According to r2SCAN+D3(BJ), a sheet of TiMoS4 (Cm) (2 layers) (remark: doubtful) has an electron affinity of 6.18 eV.
According to BEEF-vdW, an orthorhombic Ga₅NAs₄(100) slab (Imm2, #44) (7.7 Å thick) has an electron affinity of 4.19 eV.
According to rVV10, an isolated sheet of monoclinic PdSnSe₄ (C2/m, #12) (number of layers: 1) has an electron affinity of 5.27 eV.
At the DFT (PBEsol) level, a tetragonal In₂Al₃Sb₅(100) slab (I-4m2, #119) (8.9 Å thick) shows an electron affinity of 4.09 eV.
At the r2SCAN meta-GGA level, an orthorhombic Cd₄HgS₅(010) slab (Imm2, #44) (10.3 Å thick) shows an electron affinity of 4.53 eV.
According to r2SCAN meta-GGA, an orthorhombic Cs₂LiSb(010) slab (Cmcm, #63) (8.7 Å thick) has an electron affinity of 0.86 eV.
According to r2SCAN meta-GGA, a cubic lithium oxide(110) slab (Fm-3m, #225) (11.3 Å thick) has an electron affinity of 1.13 eV.
At the DFT (PBEsol) level, a hexagonal LiBeAs(11-20) slab (P6₃mc, #186) (7.7 Å thick) shows an electron affinity of 3.14 eV.